First-principles data

1. 4L GaSe (AbbA/BccB/AbbA/BaaB), sites labeled bottom to top, uppercase for anions and lowercase for cations: rev-vdW-DF2 with spin-orbit coupling (remark: not checked against measurements) avg. ESP at layer 2 atoms minus avg. ESP at layer 1 atoms (bottom-up numbering) -13.3 mV, avg. ESP at layer 3 atoms minus avg. ESP at layer 2 atoms (bottom-up numbering) 25.8 mV, avg. ESP at layer 4 atoms minus avg. ESP at layer 3 atoms (bottom-up numbering) -12.8 mV
2. 5-layer stack of H-MoTe2 in AbA BcB CaC BcB CaC stacking, sites labeled bottom to top, uppercase for anions and lowercase for cations: rev-vdW-DF2 (remark: not checked against measurements) avg. ESP at layer 2 atoms minus avg. ESP at layer 1 atoms (bottom-up numbering) -47.7 mV, avg. ESP at layer 3 atoms minus avg. ESP at layer 2 atoms (bottom-up numbering) -54.6 mV, avg. ESP at layer 4 atoms minus avg. ESP at layer 3 atoms (bottom-up numbering) 51.1 mV, avg. ESP at layer 5 atoms minus avg. ESP at layer 4 atoms (bottom-up numbering) -62.7 mV